Simulation summary

Calculations on the reaction O-H* + RuO4 → O-RuO3(OH)* on amorphous SiO$_{2}$ surface bearing 4.1 OH groups per nm² (1.45 nm² cell, gas at 10 Pa) with transition-state theory on rev-vdW-DF2//r2SCAN+rVV10 (remark: this method missed its lab check on sticking probabilities; one patch of a glass that a learned potential made; the product can fall back, so it assumes a further step that takes 1 s; the slab has a lower form) yield a log10 of the site-normalised net rate (s⁻¹) at 150 °C, parallel reactions not considered of -20.4, a log10 of the site-normalised net rate (s⁻¹) at 250 °C, parallel reactions not considered of -18.8, a log10 of the site-normalised net rate (s⁻¹) at 350 °C, parallel reactions not considered of -17.7 and a log10 of the site-normalised net rate (s⁻¹) at 450 °C, parallel reactions not considered of -16.9.